## AlBaIn2Zn [I-4m2]
r2SCAN results
real dielectric function ε1(633 nm): -1.1
absorptive part ε2 of the complex permittivity for 633 nm light: 28

## AsBTa2 [P63/mmc]
r2SCAN results
real dielectric function ε1(633 nm): 2.4
absorptive part ε2 of the complex permittivity for 633 nm light: 19